crystal	case	method	remark	result
bare Mo(110)	reaction Mo(MeCp)(CO)2(NO) → Mo(MeCp)(CO)2(NO)* (between the inhibitors; Mo(MeCp)(CO)2(NO) = dicarbonyl(methylcyclopentadienyl)(nitrosyl)molybdenum) at a full inhibitor layer of butanethiol (bound by BuSH → C4H9S* + ½ H2; 5.9 per nm²), less one molecule per cell,, 1.54 nm² cell	rev-vdW-DF2//r2SCAN+rVV10	not checked against measurements; other bonds change too; the inhibitors move aside, over an unknown barrier	reaction energy (from the separated reactants to the adsorbed products) -1.50 eV
buckled-dimer p(2×2) phase of the clean Si0.5Ge0.5 (100) face	reaction Ge2H6 → GeH2* + H* + GeH3* (in which further bonds part too), 1.22 nm² cell	r2SCAN+rVV10	not checked against measurements; one random arrangement of the alloy; other bonds change too	reaction energy (from the separated reactants to the adsorbed products) -2.17 eV
otherwise H-terminated Si(001)-(2×1) with rebonded SB steps	reaction GeH3* + H* → GeH2* + H2(g) (elimination from an adsorbed fragment; the group's H leaves with the other site's H, and its Ge atom bonds to that site) at two neighbouring rebonded atoms at a step's foot (Si-GeH3 and Si-H), 4.73 nm² cell	HSE06-D3(BJ)//r2SCAN+rVV10	not checked against measurements	reaction energy (to the separated products) 1.12 eV; reaction energy (to the adsorbed products, before desorption) 1.04 eV; desorption energy of the gaseous product 0.09 eV
O* + NH3* → OH* + NH2* on Al-terminated Al3Ti(110)	-	RPBE//rev-vdW-DF2	not checked against measurements	reaction energy (each species adsorbed separately) 0.27 eV
clean TiN(100)	reaction MoCl5 → MoCl4* + Cl*, 1.16 nm² cell	optB88-vdW//r2SCAN+rVV10	not checked against measurements	reaction energy (from the separated reactants to the adsorbed products) -6.19 eV
the reaction Al(CH3CH(CH2)CH3)3* + Ni(tmeda)Cl2* → Al(CH3CH(CH2)CH3)3Cl* + Ni(tmeda)Cl* on Al/Ni-terminated NiAl(110)	tmeda: tetramethylethylenediamine	r2SCAN+rVV10//rev-vdW-DF2	this method puts whole depositions too far uphill	reaction energy (each species adsorbed separately) -0.49 eV
hydrogen loss from the Cp ligand on Hf/N-terminated HfN(100) (C₅H₅* → cyclo[CCHCHCHCH]* + H*)	-	rev-vdW-DF2	not checked against measurements; the program warned about an electronic state	reaction energy (each species adsorbed separately) 0.37 eV
organosilicate glass (SiCOH) with 25% of its bridges as Si-CH2-Si (Si32C16O48H32 model)	reaction Si-C + H2 → Si-H + H-C of one molecule with one Si-C bond, at one 1.87 Å bond picked for a low product, with the attacked Si bonded to 2 O and 2 C, and the leaving C to 2 H and 2 Si at angles of 107°, 111° and 116° to the bond	r2SCAN on r2SCAN+rVV10 geometries	the same calculation in r2SCAN+rVV10 missed its lab check on reaction energies; the glass is a bond-switching model	reaction energy (from the free gas and the empty glass, negative if favourable) -0.08 eV
elementary step CH3O* → CH3* + O* on Si-terminated MoSi2(10-11) (hexagonal phase)	-	optB88-vdW//rev-vdW-DF2	not checked against measurements	reaction energy (each species adsorbed separately) -0.83 eV
amorphous HfO2	reaction Hf-O + CH3OH → Hf-OCH3 + H-O of one molecule with one Hf-O bond, at one 1.92 Å bond picked for a low transition state, with the attacked Hf bonded to 7 O, and the leaving O to 2 Hf at an angle of 113° to the bond	rev-vdW-DF2 on r2SCAN+rVV10 geometries	the same calculation in r2SCAN+rVV10 missed its lab check on reaction energies; a learned potential made the glass; other bonds change too; the search is unsure in glasses with a metal; the molecule falls apart with no barrier; the attacked bond doesn't fully break	reaction energy (from the free gas and the empty glass, negative if favourable) 0.04 eV
reaction Al(acac)(CH3)* → Al(CH3)* + acac* on Ru(10-15)	acac: acetylacetonate	RPBE//rev-vdW-DF2	this method puts whole depositions too far uphill	reaction energy (each species adsorbed separately) -0.47 eV
reaction cyclo[C(CH2CH3)(Si)CHCHCHCH]* → (EtCp)* + Si* on Ru/Si-terminated CsCl-type RuSi(110)	-	RPBE//rev-vdW-DF2	not checked against measurements	reaction energy (each species adsorbed separately) 0.29 eV
loss of one H atom from adsorbed CH3CHC to the Co/Si-terminated CoSi(100) surface, leaving CH2CHC* and H*	-	r2SCAN+rVV10//rev-vdW-DF2	not checked against measurements; the slab's lower magnetic state isn't used	reaction energy (each species adsorbed separately) 0.13 eV
elementary step cyclo[CH(SiCl)CHCHCHCH]* → c-C5H5* + SiCl* on the nickel-terminated δ-Ni2Si(100) surface (cell with b < a < c)	-	rev-vdW-DF2	not checked against measurements	reaction energy (each species adsorbed separately) 0.19 eV
methylated a-SiO2 representing SiOCH, with surface densities of 2.8 nm⁻² for Si-CH3 and 1.4 nm⁻² for OH	reaction O-H* + SiH(NMe2)3 → O-Si(NMe2)3* + H2 (SiH(NMe2)3 = tris(dimethylamino)silane), 1.45 nm² cell	r2SCAN+rVV10	not checked against measurements; one patch of a glass that a learned potential made; the slab may have a lower form	reaction energy (from the separated reactants to the adsorbed products) -1.84 eV; reaction energy (from the separated reactants to the separated products) -1.75 eV; desorption energy of the gaseous product 0.09 eV
hydroxylated monoclinic ZrO2(-111) with 4.5 bridging OH nm⁻²	reaction [C4H9S]* + Hf(NMe2)4 → NMe2* + [C4H9S]Hf(NMe2)3 (Hf(NMe2)4 = tetrakis(dimethylamido)hafnium) at a full inhibitor layer of butanethiol (bound by BuSH + OH* → C4H9S* + H2O; 3.0 per nm²), 1.33 nm² cell	r2SCAN+rVV10	not checked against measurements	reaction energy (from the separated reactants to the separated products) 0.67 eV